ilmenite-type TiCdO$_3$
functional: PBEsol
relative total energy (Pna21 phase taken as zero): -26.00 meV per atom